Calculated properties

| crystal | space group | case | theory | remark | surface energy [J/m²] |
|---|---|---|---|---|---|
| thallium(I) triiodide (001) | Pnma | 4.8 Å film | DFT-r2SCAN | - | 0.08 |
| LaRuIn | P-62m | (10-10) surface, 6.4 Å film | DFT-r2SCAN | - | 0.95 |
| LiCaGaF₆ (11-20) | P312 | 10.2 Å film | DFT-PBEsol | - | 0.66 |
| Hf₆VAs₂ (10-10) | P-62m | 6.4 Å film | DFT-PBEsol | - | 1.78 |
| hafnium dioxide (010) | Pmn2₁ | 10.2 Å film | r2SCAN-L | doubtful: it includes the strain energy of another functional's geometry | 1.01 |
| SrGeN2 | P21/c | (001) surface, 10.5 Å film | DFT (LDA) | doubtful: it includes the strain energy of another functional's geometry | 1.32 |
| Li₂BaSiTe₄ (100) | I-42m | 3.7 Å film | DFT-PBEsol | - | 0.34 |
| Pd₄Ge (100) | Cmmm | 8.0 Å film | DFT-r2SCAN | - | 1.36 |
| Pt₂Sn₃ (10-11) | R-3c | 11.1 Å film | DFT-PBEsol | - | 1.09 |
| Ti₃GaO (110) | Cmcm | 8.9 Å film | MACE-MPA-0 (machine-learned potential) | - | 1.86 |
| LaPtGe₃ (100) | I4mm | 9.0 Å film | DFT-PBEsol | - | 0.91 |
| Rb₂K₂OBr₂ (100) | I4/mmm | 10.3 Å film | MACE-MPA-0 (machine-learned potential) | - | 0.20 |
| Zr₂TiC₂ (010) | C2/m | 7.0 Å film | r2SCAN+SOC | doubtful: it includes the strain energy of another functional's geometry | 1.72 |
| HfTi₂Si₂ (101) | P4/mbm | 10.5 Å film | N12 | doubtful: it includes the strain energy of another functional's geometry | 2.77 |
| Ca2MgPt2 | Immm | (100) surface, 6.4 Å film | r2SCAN+rVV10+SOC | doubtful: it includes the strain energy of another functional's geometry | 1.25 |
| HgZn2S3 | Imm2 | (100) surface, 5.8 Å film | DFT (LDA) | doubtful: it includes the strain energy of another functional's geometry | 0.63 |